Calculated properties

gaseous AlF3(NHMe2), name: (dimethylamine)trifluoroaluminium by ωB97M-V//ωB97X-D3(BJ) (remark: the ion is at best metastable) -> Al 3s contribution to the orbital occupied by the extra electron in the fragmented anion 44 %, Al 3p contribution to the orbital occupied by the extra electron in the fragmented anion 33 %, F 2p contribution to the orbital occupied by the extra electron in the fragmented anion 12 %, proportion of the fragmented anion's extra-electron orbital not accounted for by shells occupied in the isolated atoms 8 %, square root of the mean-square radius of the fragmented anion's excess-electron orbital 1.9 Å